Calculated properties

* tetragonal GeSi5N8 (I-4): PBE (remark: doubtful) direction-averaged hole mass mh (harmonic mean) 1.341 m_0
* Nb2W2S7Se (Pm), -2.4% uniaxial strain along [100]: PBE+D3(BJ) (remark: doubtful) average DOS within approximately ±0.4 eV of the Fermi level 0.449 states/eV per atom
* wurtzite SnC, +1.5% equibiaxial strain in (0001): PBE (remark: without LO-TO splitting) highest Γ-point phonon frequency 602 cm-1
* W3GeSi5 (Fmm2): PBEsol a-axis lattice constant 4.555 Å, length of lattice vector b 13.66 Å, lattice constant c 7.875 Å, crystal density 10.36 g/cc, mean distance to the closest neighbouring atom 2.593 Å, shortest Ge–neighbor distance in the first coordination shell 2.613 Å